YScZn4 in P6/mmm | r2SCAN | Im ε_inter at ħω = 0.5 eV: 49 | Im ε_inter at ħω = 0.75 eV: 58 | Im ε_inter at ħω = 1 eV: 30 | Im ε_inter at ħω = 1.25 eV: 22 | Im ε_inter at ħω = 1.5 eV: 18 | Im ε_inter at ħω = 2 eV: 11
trigonal BaCrIO6 in P312 | r2SCAN | shortest I–O bond length: 1.90 Å | shortest Cr–O bond length: 1.99 Å | shortest Ba–O bond length: 2.69 Å
triclinic La3Np2O10 in P-1 | r2SCAN+U | μ_0M_s: 0.16 T
monoclinic Na3In(PO4)2 in C2/m | r2SCAN | effective mass of electrons along the crystallographic b axis: 0.46 m0 | me* (7° from [100]): 0.54 m0 | electron effective mass at 7° from the normal to the ab plane: 0.65 m0
triclinic Mg5Al(OH)13·4H2O in P1 | r2SCAN+rVV10 | average Bader volume per Mg atom: 4.6 Å³ | average Bader volume per Al atom: 3.3 Å³ | average Bader volume per O atom: 16.4 Å³ | average Bader volume per H atom: 2.2 Å³
tetragonal ScMnPd6 in P4/mmm | r2SCAN | elastic stiffness C11: 195 GPa | elastic stiffness C12: 142 GPa | elastic stiffness C13: 141 GPa | elastic stiffness C33: 195 GPa | elastic stiffness C44: 85.3 GPa | elastic stiffness C66: 86.3 GPa
orthorhombic Ti3Rh2Cu in Cmmm | r2SCAN | V/N: 14.6 A^3/atom
tetragonal Ag2Pd14Te9 in I4/m | r2SCAN | number of 5p electrons per tellurium atom in filled states: 4.1 | Te 5p-band center vs. EF (occupied states): -4.23 eV